When Co4Ge [C2/c] (no spin) is calculated with HISS, the density of states within about 0.2 eV of the Fermi energy is 0.461 states/eV per atom.

We ran SCAN on MgTlO6Br [P312, no. 149] and found that its density of states within about 0.2 eV of the Fermi energy is 0.455 states/eV per atom.

When Co3N [P6322] (+0.8% biaxial strain in the (10-10) plane) is calculated with PBEsol, the density of states within about 0.2 eV of the Fermi energy is 1.208 states/eV per atom, the spin polarization near EF is -44.82 %, the maximum site-projected spin moment is 0.860 Bohr magnetons, the strain-induced change in total energy is 1.459 meV per atom and the average in-plane stress (tensile positive) is 3.080 GPa.

When Mo2S3 [P2_1/m, no. 11] (+1.5% axial strain along [010] at fixed cross-section) is calculated with r2SCAN, the density of states within about 0.2 eV of the Fermi energy is 0.419 states/eV per atom.

We ran r2SCAN on Y2NiZn [P4/mmm, no. 123] and found that its density of states within about 0.2 eV of the Fermi energy is 0.582 states/eV per atom, its avg. Fermi velocity vF is 4.565 10⁵ m/s, its G_VRH is 36.27 GPa, its VRH Young's modulus is 93.78 GPa, its C11 is 131.3 GPa and its C12 is 48.32 GPa.

When SnSiSe [P4/nmm, no. 129] is calculated with PBEsol, the density of states within about 0.2 eV of the Fermi energy is 0.286 states/eV per atom.

When Zr3Fe2Cu [P4/mmm, no. 123] is calculated with optB88-vdW, the density of states within about 0.2 eV of the Fermi energy is 0.745 states/eV per atom.

When Ti2Ag3 [I4/mmm, no. 139] is calculated with r2SCAN, the density of states within about 0.2 eV of the Fermi energy is 0.613 states/eV per atom, the spin polarization near EF is 0.31 % and the maximum site-projected spin moment is 0.840 Bohr magnetons.

We ran vdW-DF-cx on NbRu2Zn [Fm-3m, no. 225] and found that its density of states within about 0.2 eV of the Fermi energy is 0.869 states/eV per atom, its avg. Fermi velocity vF is 3.571 10⁵ m/s, its G_VRH is 89.03 GPa, its VRH Young's modulus is 237.8 GPa, its C11 is 315.6 GPa and its C12 is 203.1 GPa.

We ran r2SCAN on Ni3AgSn2Sb [Cm, no. 8] (under 8 GPa) and found that its density of states within about 0.2 eV of the Fermi energy is 0.391 states/eV per atom.

When CuClI [P-1, no. 2] is calculated with r2SCAN+D3(BJ), the density of states within about 0.2 eV of the Fermi energy is 0.553 states/eV per atom.

We ran PBEsol on ScInGaNiO6 [R3, no. 146] and found that its density of states within about 0.2 eV of the Fermi energy is 0.448 states/eV per atom, its spin polarization near EF is 100 % and its maximum site-projected spin moment is 0.757 Bohr magnetons.

We ran PBEsol on Nb7Cr [I4/mmm] and found that its density of states within about 0.2 eV of the Fermi energy is 1.303 states/eV per atom, its G_VRH is 26.01 GPa, its VRH Young's modulus is 74.58 GPa, its C11 is 221.5 GPa, its C12 is 199.7 GPa and its C13 is 143.7 GPa.

When HfPt2Se4Te2 [Cm] is calculated with BEEF-vdW, the density of states within about 0.2 eV of the Fermi energy is 0.212 states/eV per atom.

We ran PBEsol on Ba2SnAs2 [Immm, no. 71] and found that its density of states within about 0.2 eV of the Fermi energy is 0.328 states/eV per atom.

We ran r2SCAN on Ni6ZnIn [P-6m2] (spins alternating (0001) planes) and found that its density of states within about 0.2 eV of the Fermi energy is 0.832 states/eV per atom, its spin polarization near EF is -64.21 %, its maximum site-projected spin moment is 0.440 Bohr magnetons and its ΔE relative to the ferromagnetic (FM) start is 0.00 meV per Ni atom.

We ran r2SCAN+SOC on Nb2GaC MAX phase [P6_3/mmc, no. 194] (+1% axial strain along [0001] at fixed cross-section) and found that its density of states within about 0.2 eV of the Fermi energy is 0.421 states/eV per atom, its strain-induced change in total energy is 1.300 meV per atom and its uniaxial stress (+ tensile, − compressive) is 2.876 GPa.

We ran PBEsol on Co4Ni [Immm, no. 71] ((100)-plane biaxial strain: +2%, cell clamped out of plane) and found that its density of states within about 0.2 eV of the Fermi energy is 1.147 states/eV per atom, its spin polarization near EF is -73.59 %, its maximum site-projected spin moment is 1.667 Bohr magnetons and its average in-plane stress (tensile positive) is 10.11 GPa.

We ran AM05 on Nb4Mo3Ru [Pmmm, no. 47] ((001) in-plane biaxial strain of +2%) and found that its density of states within about 0.2 eV of the Fermi energy is 0.617 states/eV per atom.

We ran HSE06 on NbSnPtS6 [R3, no. 146] and found that its density of states within about 0.2 eV of the Fermi energy is 0.299 states/eV per atom.

When Ag7Ni2 [I4/mmm, no. 139] is calculated with PBEsol (remark: doubtful), the density of states within about 0.2 eV of the Fermi energy is 0.568 states/eV per atom.

When PbCd4Se5 [I4/mmm, no. 139] is calculated with EV93, the density of states within about 0.2 eV of the Fermi energy is 0.079 states/eV per atom.

We ran mBEEF on TaCo4Ga3 [I4/mmm, no. 139] and found that its density of states within about 0.2 eV of the Fermi energy is 0.285 states/eV per atom, its spin polarization near EF is 7.79 % and its maximum site-projected spin moment is 0.819 Bohr magnetons.

We ran r2SCAN+SOC on CaScAu [P-62m] and found that its density of states within about 0.2 eV of the Fermi energy is 0.935 states/eV per atom.

We ran r2SCAN on Mn5Pd [Amm2, no. 38] (at the lattice parameters of Mn5Co) and found that its density of states within about 0.2 eV of the Fermi energy is 1.098 states/eV per atom.

We ran vdW-DF-C09 on Mn2Rh3As [P-3m1, no. 164] (at the lattice parameters of Mn2Rh3Sb) and found that its density of states within about 0.2 eV of the Fermi energy is 0.622 states/eV per atom, its spin polarization near EF is 11.95 % and its maximum site-projected spin moment is 3.783 Bohr magnetons.

When GeSi7 [R-3m, no. 166] ((0001) in-plane biaxial strain of +0.8%) is calculated with HSE06, the density of states within about 0.2 eV of the Fermi energy is 0.370 states/eV per atom, the strain-induced change in total energy is 1.419 meV per atom and the average in-plane stress (tensile positive) is 1.298 GPa.

When SnCN2 [P6_3/mmc, no. 194] is calculated with LAK, the density of states within about 0.2 eV of the Fermi energy is 0.046 states/eV per atom.

When NbVRu3Ge2 [R3m, no. 160] is calculated with LDA, the density of states within about 0.2 eV of the Fermi energy is 0.126 states/eV per atom.

When Sc2OsPd [P4/mmm, no. 123] is calculated with HSEsol, the density of states within about 0.2 eV of the Fermi energy is 0.218 states/eV per atom, the G_VRH is 74.75 GPa, the VRH Young's modulus is 192.7 GPa, the C11 is 280.1 GPa, the C12 is 99.60 GPa and the C13 is 93.82 GPa.

We ran PBEsol on Ta2V4FeIr [Pm, no. 6] (under uniaxial strain of -0.5% in the [010] direction) and found that its density of states within about 0.2 eV of the Fermi energy is 0.706 states/eV per atom, its strain-induced change in total energy is 0.422 meV per atom and its uniaxial stress (+ tensile, − compressive) is -2.054 GPa.

We ran BLYP on La5Ag4Sn [P4/mmm, no. 123] and found that its density of states within about 0.2 eV of the Fermi energy is 1.167 states/eV per atom.